CF$_{3}$C(O)CC(CF$_{3}$)O* → CF$_{2}$C(O)CC(CF$_{3}$)O* + F* on Cu(111); rev-vdW-DF2; C–F distance in the transition state, breaking bond 1.98 angstrom; modulus of the imaginary harmonic frequency of the transition structure on a rigid slab 297 cm-1; q$_{ads}$(TS), net Bader charge -1.45 e; change in forward activation energy on including zero-point energy -0.07 eV